First-principles data

* interstitial H near the interface of nitrided SiO2 on the polar faces of 4H-SiC, 4.7 Å into the 4H-SiC from interface 2, the C face, (000-1), of 4H-SiC against nitrided SiO2, bonded to 1 C at charge +1, bonded to 4 Si at charge -1: r2SCAN (remark: one site in one model; a metastable level in HSE06; its depth differs with its charge; the same calculation in HSE06 missed its lab check) thermodynamic transition level ε(0/-1) relative to the 4H-SiC valence band maximum 0.91 eV